r²SCAN predicts that the (10-10) surface of hexagonal BaAl2O4 (space group P63) (ending in O over 2 Al, from the bulk band edges) has a CBM depth below vacuum of 2.2 eV.
HSE06 gives the (01-12) surface of Al2(SeO4)3 (space group R-3) (ending in half a plane of O over half a plane of O and O, from the bulk band edges) a CBM depth below vacuum of 4.8 eV.
r²SCAN+rVV10 predicts that trigonal Bi4As2Se3 (space group P-3m1) has a shortest Bi–Se bond length of 2.85 Å and a shortest Bi–As bond length of 2.88 Å.
r²SCAN with HSE06 band edges predicts that an indium-on-magnesium antisite defect (In_Mg) in orthorhombic InMgYS4 (space group Imma) (growth conditions giving the lowest defect formation energy) (remark: further charges may be stable) has an energy of defect formation with the Fermi level at the gap centre of -0.89 eV.
r²SCAN predicts that a random alloy of Ni0.25Zn0.75Pt (space group P4/mmm) has an E_mix of 8.9 meV atom⁻¹, a mixing enthalpy interaction parameter of 0.095 eV per shared site, a net magnetic spin moment μ_spin of 0.14 μB per atom, a calculated density of 15.45 g/cm^3 and a unit-cell volume increase over the Vegard value of 0.1 %.
r²SCAN gives the (001) surface of La2Pd4GaSi3 (space group P-4m2) (ending in half a plane of La over Pd) an E_vac − EF of 2.2 eV.
r²SCAN predicts that hexagonal Li3As(10-11) surface (space group P6_3/mmc) (terminated by Li over 2 Li) has a tensile surface stress τ averaged over in-plane directions of 0.3 N/m.
r²SCAN predicts that the (001) surface of IrCuAl2 (space group Cmme) (ending in half a plane of Cu over Al) has a surface formation energy of 2.0 J/m².
HSE06 predicts that monoclinic Ga2Ag2TeSe3(0 0 1) surface (space group C2) (terminated by Se over Ga, from the bulk band edges) has an ionisation energy of 6.0 eV.
r²SCAN predicts that rhombohedral NbSc6O12(14-50) surface (space group R-3) (terminated by O over Sc6NbO10) has a Δz of surface O (positive away from the slab center) of -0.17 Å.
r²SCAN gives orthorhombic AlGaO3(0 0 1) surface (space group Pna2_1) (terminated by Al over O and, on the other side, terminated by Ga over O) an averaged surface energy E_surf of 1.89 J/m² and a directionally averaged mean tensile surface stress f of -3.7 N/m.
r²SCAN with HSE06 band edges gives As on Si's site in BaSiO3 (space group R-3m) (site 3b at 0 0 0.5, in the growth that favours it most) (remark: further charges may be stable) an E_f(q = +1, EF = E_VBM) of -1.67 eV.